At the r2SCAN+rVV10 level, CuLi2Se4Ta (No. 111) shows an E_f of -0.94 eV/atom. According to r²SCAN, AsNiRu (No. 11) has an E_f of -0.18 eV/atom. At the r2SCAN+rVV10 level, Pb2IrBr8 (P-1) shows an E_f of -0.66 eV/atom. According to r2SCAN+rVV10, Cd6Eu11Sb12 (No. 12) has an E_f of -0.98 eV/atom.